First-principles data

| Formula | Symmetry | Case | Functional | Volume [Å³ per atom] |
|---|---|---|---|---|
| ZrSiC2 | P3m1 | +2% uniaxial strain parallel to [1-100] | PET-MAD-S 1.6 (machine-learned potential) | 13.5 |